Crystal	Symmetry	Method	Atomic volume [Å³/atom]
Cr2AlB2	Cmmm	SevenNet-l3i5 (machine-learned potential)	9.5